Simulation summary

Calculations on triclinic GaAl₄P₄N (P1, No. 1) with r2SCAN+D3(BJ) (remark: doubtful: it includes the strain energy of another functional's geometry) yield a formation energy referenced to the I-4 phases of GaAl₄P₅ and GaAl₄N₅ of 95.52 meV atom⁻¹.